| compound | symmetry | system | method | remark | result |
|---|---|---|---|---|---|
| SiH$_3$-H Si-H oxidation by H$_2$O$_2$ with HCl, aqueous | - | microsolvated by 3 additional waters, 1 M etchant with its components preassociated, oxidation in a single step | r²SCAN-D4/SMD//B3LYP-D4 | this method missed its lab check; another saddle is lower in this method | overall free-energy barrier ΔG‡ (25 °C, largest climb from the reactants or any earlier minimum) 108.2 kJ mol⁻¹; log10 of the pseudo-first-order Eyring rate constant per bond in s⁻¹ at 25 °C and 1 mol/L preassociated etchant -6.2 |
| the gas-phase ion-pair formation e⁻ + Zr(OMe)4(SMe2) → Zr(OMe)3(SMe2)⁺ + OCH3⁻ + e⁻ | - | - | ωB97M-V//ωB97X-D3(BJ) | not checked against measurements | thermochemical onset at 0 K 7.69 eV |
| metal-insulator-metal stack of monoclinic (010) HfO$_2$ with (001) TiN electrodes | - | O atom (bonded to 1 Al at 1.84 Å and 2 Hf at 2.07 to 2.19 Å; bonded to the added Al; 2.2 Å into the monoclinic HfO2(010) from the electrode's outer plane) at Al on Ti's site (0.4 Å outside the electrode's outer plane) in a stack | r2SCAN meta-GGA | one small model of the interface; the stack has a lower, rebuilt form | ground-state QTAIM charge of O -1.47 e; screening charge (electrons gained) on the core-hole atom in bands within roughly 1 eV of E$_F$ 0.00 |
| La/F co-doped ZrO$_2$ (antipolar o-phase, Pbca, 6.25% La on cation sites, 3.12% F on anion sites) | - | σ = 0, single SQS configuration, Zr$_{30}$La$_2$O$_{62}$F$_2$ | HSE06 on r²SCAN+rVV10 geometries | not checked against measurements | calculated energy band gap (counting any defect levels) 5.32 eV |
| CCHC(CC)CC on the Al/Ru-terminated (110) surface of RuAl | - | - | r²SCAN+rVV10//rev-vdW-DF2 | the same calculation in rev-vdW-DF2 missed its lab check; the slab's lower magnetic state isn't used | formation energy w.r.t. CH$_4$(g) + H$_2$(g) 10.73 eV |
| aqueous conversion of [Ce(C2H3O3)(H2O)7]²⁺ (dodecahedral, doublet, ligand bound by 1 carboxyl O, protonated at alcohol O) to [Ce(C2H3O3)(H2O)8]²⁺ (tricapped trigonal prismatic, doublet, ligand bound by 1 carboxyl O, protonated at alcohol O) | - | balanced by liquid water; ligand, in any protonation state: glycolate | ωB97M-V/SMD//B3LYP-D4 with 12 explicit outer waters and a learned potential's vibrations | not checked against measurements; unsure by about 10 kJ/mol | ΔG⦵ at 25 °C 19.0 kJ mol⁻¹ |
| Si$_2$H$_6$ on acac-precovered Ir(211) (1.6 acac/nm²) | - | 1.82 nm² cell, acac: acetylacetonate | rev-vdW-DF2 | this method missed its lab check on clean surfaces; it may split as it lands; the layer has a lower arrangement that the search missed | E$_{ads}$ (negative if bound) -0.52 eV |
| the reaction Ni(CH2CHCH2)2* + H* → Ni(CH2CHCH2)* + CH3CHCH2* on Al-terminated NiAl(100) | - | - | harmonic transition-state theory on r²SCAN+rVV10//rev-vdW-DF2 | the same calculation in rev-vdW-DF2 missed its lab check on barriers; only an estimate, as no saddle converged | log10 of the forward rate coefficient in s⁻¹ per surface site at 200 °C, for unit coverages of the reactants 1.7; log10 of the forward rate coefficient in s⁻¹ per surface site at 300 °C, for unit coverages of the reactants 3.9; log10 of the forward rate coefficient in s⁻¹ per surface site at 400 °C, for unit coverages of the reactants 5.5; log10 k$_b$ (s⁻¹ per site, unit coverages) at 300 °C -2.2 |
| single Co adatom on monolayer h-BN under 3% of biaxial tension | - | - | r²SCAN+rVV10 | this method missed its lab check on metal adatoms | E$_b$ of the adatom relative to the free atom (negative = bound) -0.867 eV |
| zinc-blende GaAs | F-43m | Ir on Ga's site, charge +1, 1 unpaired electron, no free-carrier scattering, 1e20 defects/cm³ | HSE06 (partly with r²SCAN force constants) + T-matrix and Boltzmann transport | the same calculation in r2SCAN missed its lab check on dopants that give free carriers; leaves out scattering by the defect's spin or reorientation; rough, as its electronic state depends on the k-points | phonon thermal conductivity at room temperature with the defect's mass mismatch but unchanged force constants 27.7 W/(m K) |
| H2 adsorbed on 4H-SiC(0001), with one H on each top Si atom | - | coverage 1.02 per nm², intact | RPBE-D3//r²SCAN+rVV10 | not checked against measurements | adsorption energy E$_{ads}$ (negative = exothermic) -0.05 eV |
| one Cl atom replacing one O atom in a-InGaZnO$_4$ at a reduced density of 4.75 g/cm³ | - | oxygen position formerly bound to gallium (1.83 Å), zinc (2.00 Å) and indium (2.06 Å) | r2SCAN meta-GGA | a learned potential made the glass; not checked against measurements; one site in one model | Fermi level, counted upwards from the conduction band minimum, at which the ion takes two electrons and parts into a neutral O vacancy and a distant ion (charge +1) 0.24 eV |
| amorphous indium gallium zinc oxide with an atomic ratio of In:Ga:Zn = 3:2:1 | - | interstitial H (charge 0; as H on metal; nearest metals Ga at 1.8 Å, In at 2.0 Å, Zn at 2.4 Å, In at 2.5 Å and Ga at 2.8 Å) | HSE06 hybrid DFT | not checked against measurements; a learned potential made the glass; the structure isn't a minimum in HSE06 | energy above the mean of the adjacent charge states, positive if this form is never stable, only the hydride counted at -1 2.95 eV |
| In at the (20-21)[1-210] symmetric tilt grain boundary in hcp Ru | - | one solute atom per 0.72 nm² | RPBE | the same calculation in r2SCAN missed its lab check | lowest segregation energy, referenced to a substitutional site in bulk Ru (negative values favour segregation) -1.08 eV |
| monoclinic zirconium dioxide | - | F-Ca pair (F$_\text{O}$–Ca$_\text{Zr}$), charge 0, spin 1/2, on the O site with 3 Zr at a mean 2.09 Å, about C1 symmetry, nucleus: F with 2 Zr at 2.11 to 2.25 Å and 1 Ca at 2.23 Å, part of the defect, 2.95 Å from the atom with the most spin | DD-PBE0 on HSE06 geometries | this charge is never the stable one | a$_{iso}$(¹⁹F) -0.23 MHz; ¹⁹F axial hyperfine parameter (A∥ − a$_{iso}$)/2 2.95 MHz; site spin magnetisation (Voronoi-cell integration) 0.000 electrons |
| single W adatom on Ge-substituted Cu(111) (Ge in 1/4 of the top layer) | - | - | transition-state theory on r²SCAN+rVV10 | not checked against measurements; the adatom is metastable, as it's lower once it enters or rearranges the surface; functionals disagree on its spin; the added element's arrangement is assumed; the prefactor is assumed, and may be tenfold off | site-exchange rate per path with a top-layer atom, 25 °C 1.7e+10 s⁻¹; site-exchange rate per path with a top-layer atom, 100 °C 7.1e+10 s⁻¹; site-exchange rate per path with a top-layer atom, 250 °C 3.8e+11 s⁻¹ |
| reaction Al(CH$_3$)$_2$Cl* → Al(CH$_3$)$_2$* + Cl* on Al-terminated Al$_3$Ti(110) precovered with 3.6 CH$_3$CH(CH$_3$)O per nm² | - | lateral cell area: 1.4 nm² | harmonic transition-state theory on rev-vdW-DF2 | this method missed its lab check on clean surfaces' barriers; the layer rearranges into a higher form than its reference, and a lower one may exist; an adsorbed state may be short-lived; the saddle has no imaginary mode on a rigid slab; may be too fast, as any rise to the separated fragments isn't counted | log10 k$_{fwd}$ (s⁻¹) at 200 °C 6.6; log10 k$_{fwd}$ (s⁻¹) at 300 °C 7.6; log10 k$_{fwd}$ (s⁻¹) at 400 °C 8.2 |
| amorphous indium gallium zinc oxide with an atomic ratio of In:Ga:Zn = 2:3:1 | - | Zn atom (bonded to 4 O; 3.71 Å from the defect) at an O vacancy (charge 0; the missing O was bonded to 1 In and 2 Ga; nearest metals Ga at 1.6 Å, In at 1.7 Å, Ga at 2.8 Å, Ga at 3.2 Å and Ga at 3.6 Å) | LAK on r²SCAN geometries | such values missed their lab check; a learned potential made the glass; includes a lasting rearrangement of the glass | ⁶⁷Zn C_Q 21.4 MHz |
| hydroxylated (001) surface of monoclinic HfO$_2$, bearing 7.6 bridging OH groups per square nanometre | - | reaction O-H* + MgCp2 → O-Mg(C5H5)* + CpH (first ligand exchange), lateral cell area of 1.06 nm² | transition-state theory on rev-vdW-DF2//r²SCAN+rVV10 | r2SCAN+rVV10 missed its lab check on barriers; a higher saddle may lie on the way | log10 k$_{ads}$→TS (k in s⁻¹) at 100 °C 10.8; log10 k$_{ads}$→TS (k in s⁻¹) at 200 °C 11.1; log10 k$_{ads}$→TS (k in s⁻¹) at 300 °C 11.4; log10 k$_{ads}$→TS (k in s⁻¹) at 400 °C 11.5 |
| amorphous Nb2O5 | - | reaction Nb-O + H2 → Nb-H + H-O of one molecule with one Nb-O bond, at one 1.88 Å bond picked for a low transition state and for a low product, with the attacked Nb bonded to 5 O, and the leaving O to 2 Nb at an angle of 99° to the bond | r²SCAN on r²SCAN+rVV10 geometries | the same calculation in r2SCAN+rVV10 missed its lab check on reaction energies; a learned potential made the glass; other bonds change too; the search is unsure in glasses with a metal; reducing the cations instead may be far more favourable; the attacked bond doesn't fully break | energy of the product minus that of the free molecule plus the empty glass -0.23 eV |
| zincblende zinc sulphide | F$\bar{4}$3m | H-Ag pair (H$_\text{i}$–Ag$_\text{Zn}$), most favourable atomic arrangement for each defect charge | r2SCAN meta-GGA | not checked against measurements | algebraically smallest eigenvalue of P$_{ij}$, the elastic dipole tensor, in the 0 charge state (positive if the crystal expands) 6.7 eV; P$_2$ (q = 0), elastic dipole tensor eigenvalue with P$_1$ ≤ P$_2$ ≤ P$_3$ (positive for expansion) 7.9 eV; elastic dipole tensor, max. principal value (q = 0, > 0 for expansion) 7.9 eV |
| Al(CH$_3$)$_3$* ⟶ Al(CH$_3$)$_2$* + CH$_3$* on Al/Co-terminated CoAl(110) with a prior CH$_3$ areal density of 6.6 per nm² | - | lateral cell area: 0.91 nm² | harmonic transition-state theory on RPBE//rev-vdW-DF2 | the layer rearranges into a higher form than its reference, and a lower one may exist; only an estimate, as no saddle converged; DFT didn't follow the whole path; the reactant is unbound in this method, so this means little | log10 k$_{fwd}$ (s⁻¹) at 200 °C -22.9; log10 k$_{fwd}$ (s⁻¹) at 300 °C -17.2; log10 k$_{fwd}$ (s⁻¹) at 400 °C -13.2 |
| reaction Ni(EtCp)2(g) + 5/2 (CH3)3CNH2(g) → Ni(s) + 43/4 C2H4(g) + 5/2 HCN(g) | - | - | RPBE//rev-vdW-DF2 | this method missed its lab check, putting depositions too far uphill | ZPE-uncorrected reaction energy (electronic energies only) 8.76 eV; reaction free energy ΔG(T = 200 °C, p$_i$ = 1 bar for each gas) 0.18 eV; reaction free energy ΔG(T = 300 °C, p$_i$ = 1 bar for each gas) -1.40 eV; reaction free energy ΔG(T = 400 °C, p$_i$ = 1 bar for each gas) -2.95 eV |
| Si nitride Si-N bond cleavage by H$_2$F$_3$⁻ (Si(NH$_2$)F$_2$-NHSiH$_3$ cluster, aqueous phase) | - | 3 additional explicit water molecules, 1 M etchant, associative mechanism | PBE0-D3(BJ)/SMD//B3LYP-D4 | this method missed its lab check; the change with temperature is unreliable; another path, with a much lower barrier, may be taken instead; ωB97M-V's Si-N barriers are far below those from measured etch rates | log10 of the pseudo-first-order Eyring rate constant per bond in s⁻¹ at 80 °C and 1 mol/L etchant 5.8 |
| a-SiO$_2$ surface at a coverage of 4.1 OH/nm² | - | band of the antisymmetric deformation of CH3 bonded to C (3 modes per cell) at the reacting site before the step O-H* + (O)2Hf(NEtMe)2* → (O)3Hf(NEtMe)* + HNEtMe (earlier: Hf(NEtMe)4 binds at O-H and loses NEtMe as HNEtMe, then the grafted group loses NEtMe as HNEtMe to another O-H), A$_{cell}$ = 1.5 nm² | r²SCAN+rVV10 | such values missed their lab check in r2SCAN+rVV10; one small patch, and a learned potential made the glass | intensity-weighted harmonic frequency ΣI_iω_i/ΣI_i 1485 1/cm; harmonic frequency of the deuterated isotopologue (D replacing H) 1066 1/cm |
| diamond-cubic germanium | - | vacancy-Sb pair (V$_\text{Ge}$–Sb$_\text{Ge}$), at the measured lattice, charge 0, spin 1/2, about Cs symmetry, nucleus: Ge with 4 Ge at 2.45 to 2.47 Å, 4.09 Å from the atom with the most spin | HSE06 hybrid DFT | - | site spin magnetisation (Voronoi-cell integration) 0.038 electrons; spin-up minus spin-down s occupation in the atom's PAW sphere 0.005 electrons; integrated p spin density inside the atomic PAW sphere 0.018 electrons; d-orbital spin population in the atom's PAW sphere 0.001 electrons |
| diamond cubic silicon | Fd$\bar{3}$m | Pt-Ge pair (Pt$_\text{Si}$–Ge$_\text{Si}$), total magnetization (μB): 1 for q = +1, 0 for q = 0 | HISS | the spin is unsure; the pair isn't bound at some charges; the carrier changes its orbital on the way; such barriers missed their lab check, and real ones can be far lower | Marcus-theory energy barrier to hole capture, initial charge 0 0.13 eV |
| H-covered AlN(0001)-2×2 with N adatoms | - | reaction B(C2H5)3(g) + H* → B(C2H5)2* + C2H6(g) (exchange with a surface group; the molecule's C atom bonds to the surface group's H atom, and the rest of the molecule stays on the surface) at a surface N adatom, lateral cell size 1.00 nm² | transition-state theory on HSE06-D3(BJ)//r²SCAN+rVV10 | not checked against measurements; a higher saddle may lie on the way | log10 of k in s⁻¹ for the step from an intermediate over the barrier at 1100 °C 9.0; log10 of k in s⁻¹ for the step from an intermediate over the barrier at 1350 °C 9.7; log10 of k in s⁻¹ for the step from an intermediate over the barrier at 1600 °C 10.3 |
| amorphous indium gallium zinc oxide with an atomic ratio of In:Ga:Zn = 2:1:2 | - | O atom (bonded to 3 In and 1 Zn; 2.23 Å from the defect) at an O vacancy holding two H (charge +2; as one H on metal and a hydroxyl; the missing O was bonded to 2 In and 1 Zn; nearest metals In at 1.8 Å, Zn at 2.5 Å, Zn at 2.7 Å, In at 2.8 Å and Zn at 3.2 Å) | LAK on r²SCAN geometries | such values missed their lab check; a learned potential made the glass; the structure isn't a minimum in HSE06; includes a lasting rearrangement of the glass | ¹⁷O NMR quadrupolar coupling parameter C_Q 2.32 MHz |
| outward F diffusion step at the Ti$_5$Si$_3$(0001) surface terminated by Si and Ti | - | surface coverage of 10.4 F atoms per nm², 5 per supercell, most weakly adsorbed atom going from its most favorable site no deeper than 2.15 Å to its most favorable surface site, the rest left on the surface | r²SCAN+rVV10 on rescaled rev-vdW-DF2 geometries | not checked against measurements; the slab may have a lower magnetic state | overall activation barrier E$_a$ (not ZPE-corrected) 2.57 eV |
| niobium phosphide | I4$_1$md | free-standing (100) nanofilm (thickness 0.67 nm), 4-atomic-layer slab, ordered O adsorption on the top side at a coverage of 2.6 × 10¹⁴ atoms/cm² | r2SCAN meta-GGA | magnetic here, unlike the bulk, perhaps spuriously; functionals differ widely on its moments | Fermi-level DOS normalized per conductor atom 0.417 states/(eV atom) |
| tetragonal (P42/nmc) HfO$_2$ co-doped with 6.25 at.% Sc and 3.12 at.% Mo (cation basis) | - | σ = 0, single SQS configuration, Hf$_{29}$Sc$_2$MoO$_{64}$ | DFT (PBEsol) | the same calculation in r2SCAN+rVV10 missed its lab check | one third of the trace of the static dielectric tensor at fixed strain 62.4; smallest principal component of the clamped static dielectric tensor 19.7; intermediate principal static dielectric constant at constant strain 79.8; largest principal static dielectric constant at fixed strain 87.6 |